Calculated properties

4H-carborundum (space group P6_3mc, hexagonal), magnesium on the silicon site next to boron on the carbon site (Mg_Si–B_C), on the quasi-cubic site of C and the quasi-cubic site of Si, net spin 1 μB at charge -2 and 0 μB at charge -3 by DD-r2SCAN (remark: the pair isn't bound at some charges) => mass-weighted atomic displacement between the relaxed -2 and -3 charge states 0.72 amu^½ Å, maximum displacement of any atom between the q = -2 and q = -3 geometries 0.06 angstrom
rutile TiO2 (space group P42/mnm), vacancy of Ti, net spin 1 μB at charge -3 and 0 μB at charge -4 by DD-r2SCAN (remark: one charge is never the lowest (negative U); depends on the cell's size) => mass-weighted atomic displacement between the relaxed -3 and -4 charge states 2.90 amu^½ Å, maximum displacement of any atom between the q = -3 and q = -4 geometries 0.24 angstrom
monoclinic hafnium dioxide (space group P2_1/c, monoclinic), oxygen vacancy defect next to tungsten on the hafnium site (v_O–W_Hf), O sublattice position coordinated by 4 Hf atoms, mean separation 2.20 Å, total spin magnetization 1 μB (charge state +1), 2 μB (charge state 0) by r²SCAN => mass-weighted atomic displacement between the relaxed +1 and 0 charge states 1.93 amu^½ Å, maximum displacement of any atom between the q = +1 and q = 0 geometries 0.09 angstrom
α-quartz silicon dioxide, phosphorus on the silicon site next to magnesium on the silicon site (P_Si–Mg_Si), overall spin moment 0 μB when the defect charge is +1, 1 μB when it is 0, metastable arrangement when it is 0 by r²SCAN (remark: it has rearranged away from the named sites; the spin is unsure; one charge would lose its carrier to a band) => mass-weighted atomic displacement between the relaxed +1 and 0 charge states 12.10 amu^½ Å, maximum displacement of any atom between the q = +1 and q = 0 geometries 1.20 angstrom
near-interfacial arsenic vacancy in the HfO2/GaAs(110) system, at 7.1 Å into GaAs off interface 1, the GaAs (110) upper face bordering HfO2, with bonds to 4 Ga by HSE06 (remark: one site in one model; one charge is only metastable; this method missed its lab check) => ΔQ between the relaxed geometries of charge states +3 and +1 13.9 amu^½ Å
gallium(III) nitride (GaN), magnesium on the gallium site next to beryllium on the gallium site (Mg_Ga–Be_Ga), overall spin moment 0 μB when the defect charge is 0, 1 μB when it is -1 by HSE06 (remark: one charge is never the lowest (negative U); the spin is unsure) => mass-weighted atomic displacement between the relaxed 0 and -1 charge states 5.31 amu^½ Å, maximum displacement of any atom between the q = 0 and q = -1 geometries 0.78 angstrom
cassiterite (stannic oxide), carbon on the oxygen site (C_O), overall spin moment 1 μB when the defect charge is +3, 0 μB when it is +2 by HISS (remark: it has rearranged away from the named sites; the same atoms are lower as another defect) => mass-weighted atomic displacement between the relaxed +3 and +2 charge states 10.64 amu^½ Å, maximum displacement of any atom between the q = +3 and q = +2 geometries 0.77 angstrom
aluminium nitride (AlN), nitrogen vacancy defect next to silicon on the aluminum site (v_N–Si_Al), overall spin moment 1 μB when the defect charge is -1, 0 μB when it is -2, metastable arrangement when it is -2 by HSE06 (remark: one charge is never the lowest (negative U)) => mass-weighted atomic displacement between the relaxed -1 and -2 charge states 1.24 amu^½ Å, maximum displacement of any atom between the q = -1 and q = -2 geometries 0.11 angstrom
elemental silicon (Si), substitutional sulfur next to substitutional indium (S_Si–In_Si), overall spin moment 0 μB when the defect charge is +1, 1 μB when it is 0 by HSE06 => mass-weighted atomic displacement between the relaxed +1 and 0 charge states 1.13 amu^½ Å, maximum displacement of any atom between the q = +1 and q = 0 geometries 0.08 angstrom
zinc-blende SiGe (space group F-43m), vacancy of Ge next to a vacancy of Ge, an ordered alloy, net spin 0 μB at charge 0 and 1 μB at charge -1 by HISS (remark: the same atoms are lower as another defect; the spin is unsure; may be a broken-symmetry spin state) => mass-weighted atomic displacement between the relaxed 0 and -1 charge states 2.49 amu^½ Å, maximum displacement of any atom between the q = 0 and q = -1 geometries 0.33 angstrom
O interstitial near the amorphous HfO2/amorphous In2O3 interface, charge-dependent bonding (+2: 2 In + 1 O, -2: 4 In), 1.4 Å within a-In2O3 from interface 1 by HSE06 (remark: one site in one model; a metastable level; the glass itself may hold the carrier; includes a wider rearrangement of the stack; the defect moves or rebonds away from this site; not converged with the cell's size; its depth differs with its charge; this method missed its lab check; includes rebonding) => ΔQ between the relaxed geometries of charge states +2 and +1 22.8 amu^½ Å
β-Si3N4 (space group P63/m), P on Si's site next to a vacancy of N, on the N site with 3 Si neighbours at a mean 1.74 Å, net spin 1 μB at charge +1 and 0 μB at charge 0 by r²SCAN (remark: one charge is never the lowest (negative U)) => mass-weighted atomic displacement between the relaxed +1 and 0 charge states 1.64 amu^½ Å, maximum displacement of any atom between the q = +1 and q = 0 geometries 0.17 angstrom